Formula, Symmetry, System, Method, Remark, Result
Ru7Al, #225, [110]–[001] shear strain: +4.5%, PBEsol, doubtful, density of states within about 0.2 eV of the Fermi level 1.121 states/eV per atom; energy relative to the unstrained cell 15.77 meV/atom
W3Sn, Pm-3n, -, mTASK, -, density of states within about 0.2 eV of the Fermi level 0.477 states/eV per atom
LaCu4In, Cmmm, on the lattice of LaPd4In, PBEsol, -, density of states within about 0.2 eV of the Fermi level 0.485 states/eV per atom
Mn2Pd3Ni3, #47, -, vdW-DF-cx, -, density of states within about 0.2 eV of the Fermi level 0.978 states/eV per atom; spin polarisation near the Fermi level -10.15 %; largest spin moment on one atom 3.461 μB
Pd3In4, #12, lattice parameters set to Au3In4 values, PBEsol, -, density of states within about 0.2 eV of the Fermi level 0.476 states/eV per atom
Hf3Te4, #166, -, vdW-DF-cx, -, density of states within about 0.2 eV of the Fermi level 0.883 states/eV per atom
Ir5GaAl4, #123, [110]–[001] shear strain: +3%, LDA, -, density of states within about 0.2 eV of the Fermi level 0.310 states/eV per atom
Nb2MoSi2, #127, -, PBEsol, -, density of states within about 0.2 eV of the Fermi level 0.608 states/eV per atom
Ag2CuAl4, R3m, -, PBEsol, doubtful, density of states within about 0.2 eV of the Fermi level 0.284 states/eV per atom
Nb5Ge, #189, -, r²SCAN, -, density of states within about 0.2 eV of the Fermi level 0.845 states/eV per atom
Nb, Im-3m, +3.6% shear strain between [110] and [001], SCAN, -, density of states within about 0.2 eV of the Fermi level 1.486 states/eV per atom; mean Fermi velocity 5.723 10⁵ m/s
Cd3PtGa3Ge2, #189, -, LAK, doubtful, density of states within about 0.2 eV of the Fermi level 0.377 states/eV per atom
MoCo3Si4, R3, -, LDA (VWN), -, density of states within about 0.2 eV of the Fermi level 0.738 states/eV per atom
Rh2Cu3Pt3, #21, -, r²SCAN, -, density of states within about 0.2 eV of the Fermi level 1.139 states/eV per atom
In2AgAu3Sn3, P3m1, on the lattice of In2CuAu3Sn3, PBEsol, doubtful, density of states within about 0.2 eV of the Fermi level 0.285 states/eV per atom
RuPd3Ge4, #6, "ε_biax = +3% in the (001) plane, all other strains zero", PBEsol, -, "density of states within about 0.2 eV of the Fermi level 0.402 states/eV per atom; energy relative to the unstrained cell 27.24 meV/atom; mean in-plane stress, positive in tension 8.869 GPa"